Calculations on AuPO₄ [C2/c] with r²SCAN yield a magnetic moment of 0.00 Bohr magnetons per atom.
With r²SCAN, we obtain for BeSi₂ [Cmcm] a magnetic moment of 0.00 Bohr magnetons per atom.
With r²SCAN, we obtain for LiAlGeSi6As2 [P3m1] a magnetic moment of 0.00 Bohr magnetons per atom.
Calculations on HfGeC₆ [P6₃mc] with r²SCAN yield a magnetic moment of 0.00 Bohr magnetons per atom.
With r²SCAN, we obtain for O3-NaScO₂ a magnetic moment of 0.00 Bohr magnetons per atom.
Calculations on defect pyrochlore TlNbO₃ with HSE yield a magnetic moment of 0.00 Bohr magnetons per atom.
Calculations on CuZn₂GaTe₄ [I4̄] with r²SCAN yield a magnetic moment of 0.00 Bohr magnetons per atom.
With r2SCAN+rVV10, we obtain for MoO₂ [R3m] a magnetic moment of 0.00 Bohr magnetons per atom.
Calculations on TiFeB [P6̄2m] with r²SCAN yield a magnetic moment of 0.00 Bohr magnetons per atom.
With HSE, we obtain for ZnBe3Se4 [Pmm2] a magnetic moment of 0.00 Bohr magnetons per atom.
With r2SCAN+rVV10, we obtain for Ho4SnTe3 [I4/mmm] (remark: 4f moments left out) a magnetic moment of 0.00 Bohr magnetons per atom.
Calculations on LiSc₄Ru₃Rh₃Sb₄ [P4̄3m] with r2SCAN+rVV10 (remark: the magnetic order is undecided) yield a magnetic moment of 0.06 Bohr magnetons per atom.
With r²SCAN, we obtain for Sr₂AgHg₂V₃O₁₂ [I4₁/acd] a magnetic moment of 0.00 Bohr magnetons per atom.
Calculations on TiTa₃B₈ [P6/mmm] with r²SCAN yield a magnetic moment of 0.00 Bohr magnetons per atom.
Calculations on NaMoO₂ [R3̄m] with r2SCAN+U yield a magnetic moment of 0.00 Bohr magnetons per atom.
With r²SCAN, we obtain for ScZr2 [P63/mmc] (remark: the magnetic order is undecided) a magnetic moment of 0.05 Bohr magnetons per atom.
Calculations on Ba₂WO₅ [Pca2₁] with r²SCAN yield a magnetic moment of 0.00 Bohr magnetons per atom.
With rev-vdW-DF2, we obtain for GaSiSe3 [R-3] a magnetic moment of 0.00 Bohr magnetons per atom.
With r²SCAN, we obtain for Fe₄AlGe [C2/m] a magnetic moment of 1.67 Bohr magnetons per atom.
With r2SCAN+rVV10, we obtain for Ni4B9N9Br8 [P3m1] (remark: the magnetic order is undecided) a magnetic moment of 0.27 Bohr magnetons per atom.
Calculations on ordered Cd₀.₅Zn₀.₅Sb₂ [P2₁/c] with r2SCAN+rVV10 yield a magnetic moment of 0.00 Bohr magnetons per atom.
With r²SCAN, we obtain for Zn2GeS4 [I-4] a magnetic moment of 0.00 Bohr magnetons per atom.
Calculations on ThZr₂N₄ [Fd3̄m] with r2SCANh yield a magnetic moment of 0.00 Bohr magnetons per atom.
Calculations on Re₂Os₄Ir [P6₃/mmc] with r²SCAN yield a magnetic moment of 0.00 Bohr magnetons per atom.
With r2SCAN+rVV10, we obtain for K₂AgAu₂ [Cmce] a magnetic moment of 0.00 Bohr magnetons per atom.
Calculations on Ni₄ZnAl₂Ge [I4/mmm] with r²SCAN yield a magnetic moment of 0.00 Bohr magnetons per atom.
Calculations on NaMgP [P63mc] with r²SCAN yield a magnetic moment of 0.00 Bohr magnetons per atom.
With r²SCAN, we obtain for CsCl-type TiZn a magnetic moment of 0.00 Bohr magnetons per atom.
Calculations on Cs₄HgGa₁₂Sb₆P₄ [I4̄3m] with HSE yield a magnetic moment of 0.00 Bohr magnetons per atom.
Calculations on ordered Hf₀.₃Ti₀.₇O₂ [P2/c] with HSE yield a magnetic moment of 0.00 Bohr magnetons per atom.
With r2SCAN+U, we obtain for TlPbCuSiO₄ [P2₁] a magnetic moment of 0.00 Bohr magnetons per atom.
With r2SCAN+rVV10, we obtain for TlNbSe₃ [P2₁/c] a magnetic moment of 0.00 Bohr magnetons per atom.